r²SCAN on HSE06 geometries run on diamond-cubic Ge [Fd-3m], In on Ge's site next to a vacancy of Ge, at the measured lattice, charge -2, spin 1/2, about C2h symmetry, nucleus: Ge with 4 Ge at 2.44 to 2.45 Å, 4.13 Å from the atom with the most spin, mean of 4 alike, the higher in isotropic coupling's size of 2 such (remark: probably depends on the cell's size; sensitive to the k-mesh) finished: local spin population from Voronoi analysis = 0.015 electrons
r²SCAN-D4/SMD//B3LYP-D4 run on acid hydrolysis of the Si–Br bond in Si(SiH3)3–Br (a cluster model of halogen-etched silicon) by H3O⁺ in aqueous solution, with 1 more explicit water and 1 M etchant, adduct-forming associative path (remark: this method missed its lab check; with so few waters the separated reactants lie too high, so the etchant seems too reactive) finished: complexation free energy at 25 °C (reactant complex minus separated reactants) = 41.0 kJ/mol, G(adduct intermediate) − G(separated reactants) at 25 °C = 89.1 kJ/mol, relative free energy of the product complex (PC) at 25 °C, with the sum of the isolated reactants set to zero = 86.8 kJ/mol
r²SCAN+rVV10 run on M-phase (P21/c) Hf0.5Zr0.5O2 (111) film with 6 layers of metal ions and vacuum on both sides, Hf and Zr in alternate planes, bare, doped with 1 La for Hf and 1 interstitial H per 49 Å² cell, dopants in the middle layers (remark: not checked against measurements) finished: mean CN_eff(La) = 6.7, average length of the bonds formed by lanthanum = 2.362 Å, mean La Bader charge = 2.15 e, minimum La–H distance = 2.88 Å, mean Δ(bond vector) far from dopants = 0.03 Å
rev-vdW-DF2 run on hydroxylated α-cristobalite SiO2(101) (single silanols, 4.9 OH/nm²), band of the bend of OH bonded to B (mixed with the B-O stretch of OH bonded to B; one mode per cell) at the reacting site after the step B-O-H* + Hf(NMe2)4 → B-O-Hf(NMe2)3* + HNMe2 (earlier: BCl3 binds at O-H and loses Cl as HCl, then H2O replaces the grafted group's Cl with OH, releasing HCl (twice)), lateral cell size 1.6 nm² (remark: not checked against measurements; the product may have lower forms) finished: out-of-plane IR intensity per cell = 2.7 km/mol
PW6B95-D3(BJ)//ωB97X-D3(BJ) run on the gas-phase ligand exchange MoHCp(CO)3 + AlCl3 → MoCpCl(CO)3 + AlHCl2 (remark: not checked against measurements; the saddle lies below the separated products) finished: H(TS) − H(separated reactants) at 298 K on the singlet (S = 0) surface = 59.7 kJ/mol
harmonic transition-state theory on rev-vdW-DF2 run on CH3CHCH2* → CH2CHCH2* + H* on Ir(211) precovered with 7.3 CO/nm², simulation cell of 1.09 nm² in the surface plane (remark: this method missed its lab check on clean surfaces' barriers; the layer rearranges into a higher form than its reference, and a lower one may exist; the layer rearranges into a lower form than its reference; the layer has a lower arrangement that the search missed; the barrier may be too high, as the path starts above the reactants' lowest state) finished: base-10 logarithm of the per-site reverse rate constant in s⁻¹ at 300 °C and unit coverages = 7.1
rev-vdW-DF2 run on a-InGaZnO4 with 6.9 surface OH sites per nm², band of the antisymmetric C-H stretch of CH3 bonded to N (the lower in wavenumber of 2 such; 2 modes per cell) at the reacting site before the step O-H* + O-SiMe2(NMe2)* → (O)2SiMe2* + HNMe2 (earlier: SiMe2(NMe2)2 binds at O-H and loses NMe2 as HNMe2), lateral cell size 1.2 nm² (remark: not checked against measurements; one small patch, and a learned potential made the glass) finished: out-of-plane IR intensity per cell = 14 km/mol
binary-encounter-Bethe (BEB) theory on Hartree-Fock orbitals with an ωB97M-V threshold run on gaseous BBr3(thf), name: tribromo(tetrahydrofuran)boron (remark: this method missed its lab check) finished: peak total electron-impact ionisation cross-section = 24.3 Å²
LAK on r²SCAN geometries run on amorphous ternary oxide containing indium and zinc in a mole ratio of 1 to 5, O atom (bonded to 2 In and 2 Zn; 2.83 Å from the defect) at interstitial H (charge +1; as a hydroxyl; nearest metals Zn at 2.4 Å, Zn at 2.5 Å, Zn at 2.5 Å, Zn at 2.6 Å and Zn at 2.6 Å) (remark: such values missed their lab check; a learned potential made the glass; includes a lasting rearrangement of the glass) finished: electric quadrupole coupling constant C_Q of the O-17 nucleus = 3.57 MHz
HSE06 on r²SCAN geometries run on non-crystalline In–Ga–Zn oxide with [In]:[Ga]:[Zn] = 1:4:1, O atom (bonded to 2 Ga and 1 Zn; 2.70 Å from the defect) at an O vacancy holding one H (charge -1; as H on metal; the missing O was bonded to 2 Ga and 1 Zn; nearest metals Ga at 1.3 Å, Ga at 1.7 Å, Zn at 2.1 Å, Ga at 3.0 Å and Ga at 3.5 Å) (remark: such values missed their lab check; a learned potential made the glass; metals trap two of the electrons, and in HSE06 such forms are almost never as stable as charge +1) finished: electric quadrupole coupling constant C_Q of the O-17 nucleus = 3.58 MHz
PBEsol on r²SCAN+rVV10 geometries run on BaTiO3–CaTiO3 perovskite superlattice with (111) orientation, 2 then 2 cation planes, unstressed, s.g. R3, a ≤ b ≤ c in pseudocubic axes (remark: not checked against measurements) finished: average Born effective charge of Ba along the a axis = 2.76 e, bb component of the Born effective charge tensor averaged over Ba sites = 2.76 e, average Born effective charge of Ba along the c axis = 2.76 e, average Born effective charge of Ca along the a axis = 2.55 e, bb component of the Born effective charge tensor averaged over Ca sites = 2.55 e, average Born effective charge of Ca along the c axis = 2.55 e
HSE06 hybrid DFT run on wurtzite GaN [P6_3mc, No. 186], pair made of As incorporated on the N sublattice and F incorporated on the N sublattice, charge +1, spin 1/2, about C1 symmetry, nucleus: Ga with 3 N at 1.93 to 1.94 Å and 1 As at 2.31 Å, 3.69 Å from the atom with the most spin (remark: this charge is never the stable one; the isotropic part lacks core polarization) finished: isotropic hf interaction constant a of ⁶⁹Ga = 43.8 MHz, dipolar hyperfine coupling T(⁶⁹Ga) (A∥ = A_iso + 2T) = 2.96 MHz
r²SCAN ΔSCF on r²SCAN+rVV10 geometries run on bare Al(111), F atom (in F4W; bonded to W) of the adsorbed product of the step WF5* → WF4* + F* (earlier: WF6 dissociates at its bond to F), coverage 0.91 per nm² (remark: its lab check passed, but had no case like this; not fully relaxed in its magnetic state; may be in another magnetic state; the product may have lower forms) finished: EB(F 1s) (EF = 0, calibrated to one experimental line) = 684.24 eV
PBEsol ΔSCF on r²SCAN+rVV10 geometries run on Ru(0001)-p(2×2)-O (θ = 1/4, hcp sites), N atom (bonded to 2 C and Si) of intact adsorbed SiH3(NEt2), adsorption density 0.99 nm⁻² (remark: its lab check passed, but had no case like this; at best metastable, as a reacted form is lower; the hole is probably overscreened in this small cell) finished: EB(N 1s) (EF = 0, calibrated to one experimental line) = 398.26 eV
optB88-vdW//rev-vdW-DF2 run on dissociation of adsorbed CH3O into adsorbed CH3 and O on Rh(100) (remark: the same calculation in rev-vdW-DF2 missed its lab check) finished: activation energy from the adsorbed reactant = 1.48 eV
rev-vdW-DF2 run on interstitial B beneath the TiN(100) surface, B areal density 1.4 nm⁻², energetically preferred site in the top 2.15 Å of the solid finished: maximum relaxation distance of any host atom = 1.19 Å, host deformation energy = 4.63 eV
ωB97M-V/SMD//B3LYP-D4 with 12 explicit outer waters and a learned potential's vibrations run on aqueous conversion of [Ce(P2O7)(H2O)6]⁻ (dodecahedral, doublet, ligand bound by 2 phosphoryl O) to [Ce(P2O7)(H2O)6]⁻ (square antiprismatic, doublet, ligand bound by 2 phosphoryl O), ligand, in any protonation state: pyrophosphate (remark: not checked against measurements; unsure by about 10 kJ/mol) finished: standard Gibbs energy change at 25 °C = 19.0 kJ/mol
HSE06 on r²SCAN geometries run on non-crystalline In–Ga–Zn oxide with [In]:[Ga]:[Zn] = 1:2:1, H on metal at an O vacancy holding one H (charge +1) (remark: such values missed their lab check, which had only other elements; a learned potential made the glass; some sites include a lasting rearrangement of the glass) finished: mean magnitude of the nuclear quadrupole coupling constant C_Q of ²H over the 7 sites bonded to 1 In and 1 Ga = 0.075 MHz, mean magnitude of the nuclear quadrupole coupling constant C_Q of ²H over the 3 sites bonded to 1 In and 1 Zn = 0.055 MHz
optB86b-vdW on r²SCAN geometries run on OsAl [Pm-3m], Zn migration by the vacancy mechanism, on Os's site, paired with a vacancy of Os (remark: the same calculation in r2SCAN missed its lab check; an upper bound) finished: Ea for diffusion at constant cv = 2.69 eV
HSE06 ΔSCF on r²SCAN+rVV10 geometries run on amorphous Si2N2O slab with 1.7 NH2/nm², 3.4 OH/nm² and 3.4 NH/nm² on its surface, surface Si atom (bonded to O and 3 N, and to O of the adsorbate; 2.0 Å below the adsorbate-free surface's top heavy atom) beside intact adsorbed MeCHO, adsorption density 0.85 nm⁻² (remark: its lab check passed, but had no case like this; one small patch, and a learned potential made the glass; the surface is metastable, as it has a lower form; at best metastable, as a reacted form is lower) finished: Si 2p3/2 BE (vs. E_vac of the adsorbate-free surface, one-point calibration to experiment) = 107.39 eV, Si 2p3/2 CLS relative to the substrate component = 0.68 eV
harmonic transition-state theory on optB88-vdW//rev-vdW-DF2 run on reaction AlH3(N(CH3)3)* → AlH3* + N(CH3)3* on Al/Rh-terminated RhAl(110) precovered with 3.0 CH2CHCH2 per nm², simulation cell of 1.01 nm² in the surface plane (remark: the same calculation in rev-vdW-DF2 missed its lab check on clean surfaces' barriers; only an estimate, as no saddle converged; may be too fast, as any rise to the separated fragments isn't counted) finished: log₁₀ of the forward rate constant kf (s⁻¹) at 200 °C = 6.8, log₁₀ of the forward rate constant kf (s⁻¹) at 300 °C = 8.0, log₁₀ of the forward rate constant kf (s⁻¹) at 400 °C = 8.9, log₁₀ of the reaction probability per gas-surface collision at 300 °C, without blocking by the layer = 0.0
r2SCAN meta-GGA run on non-crystalline In–Ga–Zn oxide with [In]:[Ga]:[Zn] = 1:1:2, Zn atom (neighbours O at 1.90, 1.99, 2.04 and 2.04 Å; nearest metal Ga at 2.62 Å; 2.44 Å from the defect) at interstitial H (charge +1; as a hydroxyl; nearest metals Zn at 2.4 Å, Zn at 2.6 Å, Zn at 2.8 Å, Ga at 2.9 Å and In at 3.0 Å) (remark: such values missed their lab check; a learned potential made the glass; includes a lasting rearrangement of the glass) finished: ⁶⁷Zn quadrupolar coupling constant C_Q = -20.7 MHz, asymmetry parameter η of the electric field gradient tensor = 0.75
HSE06 hybrid DFT run on paraguanajuatite (Bi2Se3), interstitial Ta (remark: a lower state may be missing; an unsure finite-size correction; this method missed its lab check on levels) finished: zero-phonon line for hole capture in charge state +4 = 0.48 eV, lattice reorganization energy λ (h⁺ capture, initial q = +4) = 0.23 eV
harmonic transition-state theory on r²SCAN+rVV10//rev-vdW-DF2 run on the reaction CH3NC(CH3)NCH2* + O* → CH3NC(CH3)NCH* + OH* on Cu(111) (remark: the same calculation in rev-vdW-DF2 missed its lab check on barriers) finished: common logarithm of the rate constant of the forward reaction in s⁻¹ per site, at 200 °C and unit coverages = 4.6, common logarithm of the rate constant of the forward reaction in s⁻¹ per site, at 300 °C and unit coverages = 6.1, common logarithm of the rate constant of the forward reaction in s⁻¹ per site, at 400 °C and unit coverages = 7.2, base-10 logarithm of the per-site reverse rate constant in s⁻¹ at 300 °C and unit coverages = 4.7
ωB97X-D3(BJ) run on gas-phase protolysis Hf(N(CH3)2)3Cp + CH3OH → Hf(N(CH3)2)2(CH3O)Cp + HN(CH3)2 finished: r(Hf–N) of the reacting bond in the first reactant = 2.05 Å, Mayer bond order of the reacting Hf-N bond in the first reactant = 1.04, Hirshfeld charge of Hf in the first reactant = 0.63 e, separation between the H and O atoms of the second reactant's reacting bond = 0.96 Å, Mayer bond index for the H-O bond that reacts in the second reactant = 0.98
HSE06-D3//r²SCAN+rVV10 run on octafluorocyclobutane adsorbed on Si(111), with one Cl on each top Si atom, coverage 0.87 per nm², intact (remark: not checked against measurements) finished: adsorption energy, defined as E(adsorbate/surface) − E(surface) − E(free adsorbate) = -0.21 eV
RPBE//r²SCAN+rVV10 run on α-Al2O3(0001) hydroxylated to 15.3 bridging OH/nm², reaction O-AlH2(NMe3)* + H2O → O-AlH(OH)(NMe3)* + H2 (co-reactant's ligand exchange; following O-H* + AlH3(NMe3) → O-AlH2(NMe3)* + H2; the grafted Al is bonded to one O and one OH of the surface), periodic cell with a 1.37 nm² cross section (remark: r2SCAN+rVV10 missed its lab check on barriers) finished: forward barrier from the adsorbed state = 0.66 eV, transition-state energy relative to the separated reactants = 0.42 eV, Ea,rev (from adsorbed products) = 1.16 eV
r2SCAN meta-GGA run on interstitial H in amorphous In-W oxide (In:W = 5:1), charge -1, with H bonded to In at 1.86 Å, In at 1.91 Å, In at 2.40 Å, and 2.35 Å from the nearest O (remark: a learned potential made the glass; this method's wavenumbers just missed their lab check) finished: highest harmonic wavenumber of H = 1621 cm-1, H Bader charge = -0.46 e
HISS run on missing O atom near the interface of amorphous ZrO2 with amorphous Al2O3, 0.6 Å into the amorphous ZrO2 from interface 1, total charge +2, reaction: H in the O vacancy + H on a nearby anion → the vacancy + H2 (remark: one path at one site in one model; the vacancy has moved by the end; the reactants have a lower arrangement; the products have a lower arrangement; not checked against measurements) finished: reaction energy ΔEr (EFS − EIS) = -1.06 eV
r2SCAN meta-GGA run on Mo [Im-3m], free-standing 2.9 nm thick (110) film, 13 atomic layers, with 7.1 F atoms/nm² adsorbed in an ordered layer on the top face (remark: not checked against measurements) finished: fluorine adsorption energy ΔE_ads per adatom (referenced to ½ F2, negative if favorable, without zero-point correction) = -4.31 eV
r²SCAN with HSE06 band edges run on GaAl7N8 [Cm, No. 8], Bi incorporated on the Al sublattice, chemically ordered alloy, 4b position with a first shell of 4 N at a mean radius of 1.89 Å, growth most favourable to this defect, μ − μ_element = 0 eV for Bi and -2.23 eV for Al (remark: the defect may not keep this charge in a larger cell; not checked against measurements) finished: formation energy (charge -3, Fermi level at VBM) = 21.05 eV
LC-ωPBE-D3(BJ)/SMD//B3LYP-D4 run on aqueous cleavage of the Ge-Ge bond of Ge(OH)3-GeH3 (a cluster model of germanium) by F⁻ with NH4⁺, microsolvated by 3 additional H2O, c(preassociated etchant) = 1 mol/L, associative path (remark: this method missed its lab check; ωB97M-V's barriers for Ge and SiGe are far above those from measured etch rates) finished: Δ‡G at 25 °C (greatest increase from the reactants or any preceding local minimum) = 147.2 kJ/mol, log₁₀(k_TST/s⁻¹) per bond (25 °C, [preassociated etchant] = 1 M) = -13.0